Calculated properties

## CaF2 (space group Fm-3m), Au on Ca's site
DD-RSH-CAM results
distance from the Au atom to its nearest neighbour, F (charge 0): 2.16 Å
displacement of the Au atom from the lattice site (charge 0): 0.00 Å
distance from the Au atom to its nearest neighbour, F (charge -1): 2.55 Å
displacement of the Au atom from the lattice site (charge -1): 0.00 Å
distance from the Au atom to its nearest neighbour, F (charge -3): 2.84 Å
displacement of the Au atom from the lattice site (charge -3): 1.10 Å